We ran rVV10 on CdAt2 (space group R-3m) and found that its lowest optical phonon at the zone centre (negative if imaginary) is 35.36 cm⁻¹. When Zn6S5Te (space group R3) is calculated with AK13, the calculated widest gap near the Fermi level is 3.094 eV and the calculated gap between filled and empty levels is 3.094 eV. When a (100) film of HfPd2Au6 (about 12 Å thick (on the ordered crystal's own axes), with Cu for the outermost Au) is calculated with HSEsol, the density of states within about 0.2 eV of the Fermi level is 0.319 states/eV per atom. When the Sr3IrN3 (0001) surface (space group P6_3/m) (7.9-Å-thick slab) is calculated with r2SCAN, the mean distance to the nearest neighbour is 2.192 Å, the distance between the film's outermost nuclei is 5.192 Å and the shortest distance between two atoms is 1.852 Å. We ran rev-vdW-DF2 on TiTeSe2 (space group Pm) and found that its energy of formation is -0.74 eV per atom. We ran r2SCAN on a neutral vacant lead site (VPb) (site 1 of 2) in Pb4SnTe5 (space group Immm) (relative to the pure elements, supercell of 30 atoms) and found that its defect formation energy is 1.75 eV. We ran rev-vdW-DF2 on ZrAgAl (space group Cmcm) and found that its density of states within about 0.2 eV of the Fermi level is 0.471 states/eV per atom. When a neutral vacant silicon site (VSi) (4-fold site) in Ca2Pt4GaSi3 (space group P-4m2) (relative to the pure elements, supercell of 40 atoms) is calculated with r2SCAN, the defect formation energy is 1.37 eV. When the Ru3Ir (100) surface (space group Imm2) (6.8-Å-thick slab) is calculated with r2SCAN, the mean distance to the nearest neighbour is 2.568 Å, the distance between the film's outermost nuclei is 5.180 Å and the shortest distance between two atoms is 2.548 Å. When the Co4Ni5 (100) surface (space group I4/mmm) (11.0-Å-thick slab) is calculated with LDA (remark: doubtful: it includes the strain energy of another functional's geometry), the surface energy is 3.33 J/m². We ran PBEsol on a neutral vacant arsenic site (VAs) (site 2 of 4) in ordered Ga0.75Al0.25As0.875Sb0.125 (space group Pmm2) (32-atom host supercell) (remark: doubtful) and found that its net spin moment of the cell is 0.184 μB and its largest spin moment on one atom is 0.019 μB. We ran PBEsol+DMFT on a neutral vacant zinc site (VZn) in Ba2MnZn2As2O2 (space group I4/mmm) (36-atom host supercell) and found that its largest lasting moment of a d shell in the paramagnet is 4.636 μB and its largest instantaneous moment of a d shell is 4.674 μB. When a sheet of FeCuO (space group P4/nmm) (1 layer) is calculated with PBEsol+DMFT (remark: not the ground state), the largest lasting moment of a d shell in the paramagnet is 3.753 μB and the largest instantaneous moment of a d shell is 3.801 μB. We ran HSE12s on the BaYAgSe3 (110) surface (space group Cmcm) (8.1-Å-thick slab) and found that its electron affinity is 2.60 eV. When RuCo3Ni3 (space group R3m) is calculated with PBEsol, the energy of formation is 0.10 eV per atom. We ran PBEsol on Ru substituting for Fe (next to 6 Fe, 2 Ni and 4 Pt) in Fe3Pt2Ni3 (space group P4mm) (1 in 12) and found that its density of states within about 0.4 eV of the Fermi level is 1.081 states/eV per atom, its spin polarisation near the Fermi level is -29.77 %, its net spin moment of the cell is 40.44 μB and its largest spin moment on one atom is 2.883 μB. We ran HISS on an antimony-for-niobium substitution (SbNb) in a sheet of HfNb2Se6 (1 of 6 replaced) and found that its density of states within about 0.4 eV of the Fermi level is 0.254 states/eV per atom. We ran vdW-DF-C09 on a neutral vacant zinc site (VZn) in ordered Mg0.4Cd0.4Zn0.2Te (space group I-4m2) (relative to the pure elements, supercell of 50 atoms) (remark: doubtful: it includes the strain energy of another functional's geometry) and found that its defect formation energy is 2.64 eV. We ran r2SCAN+rVV10 on potassium dithiomolybdate (K2MoO2S2) (space group C2/c) and found that its calculated widest gap near the Fermi level is 2.196 eV and its calculated gap between filled and empty levels is 2.196 eV. We ran LDA on a silver-for-aluminum substitution (AgAl) in Nb2AlC MAX phase (doped with 25% silver) and found that its density of states within about 0.4 eV of the Fermi level is 0.424 states/eV per atom. When a germanium-for-boron substitution (GeB) in SrCu2B2O6 (space group I4/mcm) (1 of 8 replaced) is calculated with HSE06 (remark: not the ground state), the calculated widest gap near the Fermi level is 2.030 eV, the calculated gap between filled and empty levels is 2.030 eV and the largest spin moment on one atom is 0.780 μB. We ran LDA on a gallium-for-silicon substitution (GaSi) (site 2 of 10) in GeSi10C (space group P3m1) (1 of 40 replaced) (remark: doubtful) and found that its net spin moment of the cell is 0.003 μB and its largest spin moment on one atom is 0.000 μB. When the (100) surface of Pd3Cu7 (space group C2/m) (6.4 Å film) is calculated with PBEsol, the surface energy is 1.96 J/m². When a neutral Ti vacancy (14-fold site) in Ti3Pt4Si4 (space group C2/m) (33-atom cell) is calculated with HSE06, the density of states within about 0.4 eV of the Fermi level is 0.288 states/eV per atom. We ran LAK on MgCuP (space group P4/nmm) (remark: doubtful: it includes the strain energy of another functional's geometry) and found that its energy of formation is -0.44 eV per atom. When a (001) slab of CuSn2 (~12 Å thick, outermost Sn replaced by Al) is calculated with r2SCAN (remark: doubtful), the density of states within about 0.2 eV of the Fermi level is 0.439 states/eV per atom. When the Hf2CrB6 (10-10) surface (space group P6/mmm) (9.2-Å-thick slab) is calculated with HSE06 (remark: doubtful: it includes the strain energy of another functional's geometry), the surface energy is 3.30 J/m². When CaAu4Al8 (space group I4/mmm) is calculated with MACE-MPA-0 (machine-learned potential), the energy of formation is -0.31 eV per atom. We ran r2SCAN on Zn substituting for Mg (site 5 of 5) in Mg15Co (space group P-6m2) (1 in 45) (remark: doubtful: the cells may be in different spin or electronic states, so their differences needn't come from the stated change) and found that its change in volume per atom is -0.335 %. We ran PBEsol on Nb2Rh3Zn (space group P4/mmm) and found that its volume is 14.7 Å³ per atom. When Cs2PtF4Cl2 (space group I4/mmm) is calculated with r2SCAN, the mean electron mass is 0.87 electron masses. We ran HSE06 on the (010) surface of La3Ni4Ga2 (space group C2/m) (4.2 Å film) and found that its calculated band gap is 0.00 eV.